Compound & Case & Functional & Remark & Result \\
\hline
α-cristobalite SiO$_{2}$(101) surface with 4.9 single silanol groups per nm² & N atom (in C6H20HfN3O3Zr; bonded to 2 C and Hf; accepting an H bond from O; one of 3 alike) of the adsorbed product of the step Zr-O-H* + Hf(NMe2)4 → Zr-O-Hf(NMe2)3* + HNMe2 (earlier: ZrCl4 binds at O-H and loses Cl as HCl, then H2O replaces the grafted group's Cl with OH, releasing HCl (three times)), coverage 0.61 per nm² & r2SCAN ΔSCF on r2SCAN+rVV10 geometries & its lab check passed, but had no case like this; the product may have lower forms & N 1s XPS binding energy referred to the vacuum level of the surface before adsorption and calibrated to a single measured peak 403.00 eV \\
thermal ALD cycle MoO$_{2}$Br$_{2}$ / purge / H$_{2}$O / purge for Mo on Mo(110) & doses: 10 Pa for 2 s then 100 Pa for 10 s, with 5 s purges & a mean-field microkinetic model on r2SCAN+rVV10//rev-vdW-DF2 (worse than guessing on published processes) & this model missed its lab check; saturation is unsure, as dense layers rebuild the surface; no growth of Mo, with solid MoO2 favoured; that may be false, as this functional puts deposition too far uphill & net areal density of Mo atoms added per cycle at 200 °C 0.00 atoms/nm²; net areal density of Mo atoms added per cycle at 300 °C 0.00 atoms/nm²; net areal density of Mo atoms added per cycle at 400 °C 0.00 atoms/nm² \\
MoOBr adsorbed on the O-precovered (12.1 nm⁻²), Si-terminated (112) surface of tetragonal MoSi$_{2}$ & 1.24 nm² cell & rev-vdW-DF2 & the surface itself rearranges; the layer rearranges into a higher form than its reference, and a lower one may exist; the layer has a lower arrangement that the search missed; may include a further rebuilding of the surface & q$_{ads}$ (Bader) -0.78 e; adsorption-induced work function change 0.10 eV; wavenumber of the stiffest harmonic adsorbate mode 694 cm^-1 \\
unsupported 4-cation-layer (111) slab cleaved from ferroelectric o-HfO$_{2}$ (Pca21) & polar axis c, with 1 × (F⁻ added on the positive face and O replaced by F on the negative face) per 45 Å² cell & HSE06 on r2SCAN+rVV10 geometries & not checked against measurements & surface energy γ (mean of both faces, relative to the crystal and free HF and H2O at 0 K) 0.8 J m⁻²; E$_{rel}$ w.r.t. bulk monoclinic P21/c, HF(g) and H$_{2}$O(g) at 0 K 346.6 meV per cation; parent-crystal ΔE vs. bulk monoclinic (P21/c) 72.4 meV per cation; formation energy per surface charge pair from the bare film and HF, with H$_{2}$O as byproduct (negative values are favorable) -3.010 eV; vacuum level on the side the polarization points toward minus that on the opposite side 0.66 eV; ΔIP vs. bare film (bulk VBM reference, mean of both surfaces) 0.26 eV \\
T-phase (P42/nmc) ZrO$_{2}$ (100) film with 8 layers of metal ions and vacuum on both sides & indexed on a 3.6 × 3.6 × 5.2 Å cell, with 5 H2O taken up on each face per 37 Å² cell & one-shot HSE06 on r2SCAN+rVV10 orbitals and geometries & this method missed its lab check; some molecules are loosely bound and turn easily; sensitive to the arrangement of H; the k-mesh can miss a band edge & bulk-referenced ionization potential (average of the two surfaces) 6.80 eV \\
parallel two-layer stack with GaS (AbbA) below and SnS$_{2}$ (BcA) above & sites lettered from the bottom, anions in capitals, strained to a common lattice & HSE06 on r2SCAN+rVV10 geometries & not checked against measurements & calculated band gap 1.8 eV \\
(0001)-oriented β-Si$_{3}$N$_{4}$ surface exposing 6.0 Si-H sites/nm² and 6.0 NH sites/nm² & reaction Si-H* + BuSH → Si-SBu* + H2 (BuSH = butanethiol), 1.50 nm² cell & ωB97M-V//r2SCAN+rVV10 with a CCSD(T) cluster correction & r2SCAN+rVV10 missed its lab check on barriers & apparent barrier (transition state vs. separated reactants) 1.71 eV \\
the reaction Rh(CH2CHCH2)(CO)* → Rh(CO)* + CH2CHCH2* on Al/Rh-terminated RhAl(110) & - & rev-vdW-DF2 & this method puts whole depositions too far uphill & energy change of the surface reaction, each species adsorbed on its own 0.48 eV \\
the gas-phase reaction SiMe3(OEt) + HF → SiMe2F(OEt) + CH4 & - & r2SCAN-D4//PBE0-D3(BJ) & - & reaction enthalpy change, ΔH$_{rxn}$ (298 K) -165.4 kJ mol⁻¹ \\
freestanding ZnO thin film with (10$\bar{1}$0) orientation and 2 cation layers derived from the wurtzite structure (P63mc) & bare & PBEsol on r2SCAN+rVV10 geometries & not checked against measurements; the film left that phase as it relaxed, and what it became depends on the search & surface excess energy per unit area relative to the parent crystal, averaged over both sides 0.912 J m⁻²; energy above the bulk wurtzite phase (P63mc) 478.3 meV per cation; magnitude of the vacuum-level offset between the two faces 0.00 eV \\
gas-phase dissociative electron attachment e⁻ + SiMe(NH2)2 → SiMe(NH2) + NH2⁻ & - & B2GP-PLYP-D3(BJ)//ωB97X-D3(BJ) & not checked against measurements & thermodynamic threshold energy at 0 K 2.17 eV \\
Si(100)-(2×1):F with F–Si–Si–F dimers & surface F atom (bonded to Si; level with the surface's top heavy atom; one of 8 alike) & r2SCAN on r2SCAN+rVV10 geometries & - & F Bader charge (ground state) -0.85 e; final-state partial charge on F from Bader analysis, including the charge of the core hole -0.04 e \\